Q: What does r²SCAN give for B32 LiAl?
A: The shear modulus is 40 GPa and the tensile modulus is 94 GPa.